compound & space group & case & theory & result \\
\hline
ScFe2SnO6 & R3, No. 146 & Sb(Sn), 1 out of 4 & r²SCAN+rVV10 & density of states within about 0.4 eV of the Fermi level 0.337 states/eV per atom; spin polarisation near the Fermi level -7.24 %; net spin moment of the cell 0.108 μB; largest spin moment on one atom 3.889 μB \\
Pd12Au3Sb & P4/mmm, No. 123 & neutral V(Au) (site 1 of 2), calculated in a cell of 32 atoms & DFT (r2SCAN) & density of states within about 0.4 eV of the Fermi level 0.977 states/eV per atom \\
Y2ScZr3N6 & C2/m, No. 12 & neutral N(i), calculated in a cell of 36 atoms & hybrid DFT (HSE06) & density of states within about 0.4 eV of the Fermi level 0.206 states/eV per atom \\
AlB2-type CrB2 & P6/mmm & Sc substituting for Cr, 1 in 8 & DFT (r2SCAN) & density of states within about 0.4 eV of the Fermi level 0.356 states/eV per atom; spin polarisation near the Fermi level 58.20 %; net spin moment of the cell 13.42 μB; largest spin moment on one atom 2.047 μB \\
A15 Nb3Si & Pm-3n, No. 223 & Bi(Si), 25% Bi-doped & MS-B86bl & density of states within about 0.4 eV of the Fermi level 0.990 states/eV per atom \\
CoPt2 & I4/mmm, No. 139 & Pd(Pt), 1 out of 18 & DFT-PBEsol & density of states within about 0.4 eV of the Fermi level 1.065 states/eV per atom; spin polarisation near the Fermi level -39.18 %; net spin moment of the cell 24.24 μB; largest spin moment on one atom 2.033 μB \\
VPt8 & I4/mmm & Ge substituting for Pt (next to 10 Pt and 2 V), 1 in 24 & DFT (LDA) & density of states within about 0.4 eV of the Fermi level 0.940 states/eV per atom \\
Sc3Rh4Cu & R-3m, No. 166 & - & DFT-PBEsol & density of states within about 0.4 eV of the Fermi level 0.425 states/eV per atom \\
HfPo & P6_3/mmc, No. 194 & neutral V(Po), calculated in a cell of 36 atoms & optB88-vdW & density of states within about 0.4 eV of the Fermi level 0.637 states/eV per atom \\
B2 TiCo & - & Sb(Ti), 1 out of 16 & DFT (r2SCAN) & density of states within about 0.4 eV of the Fermi level 0.608 states/eV per atom; spin polarisation near the Fermi level 68.47 %; net spin moment of the cell 15.66 μB; largest spin moment on one atom 1.448 μB \\
YScSn & P4/nmm, No. 129 & - & vdW-DF3-opt2 & density of states within about 0.4 eV of the Fermi level 1.110 states/eV per atom \\
Ta3NbV2C6 & P4mm, No. 99 & Zr(V) (site 1 of 2), 1 out of 8 & r²SCAN+SOC & density of states within about 0.4 eV of the Fermi level 0.384 states/eV per atom \\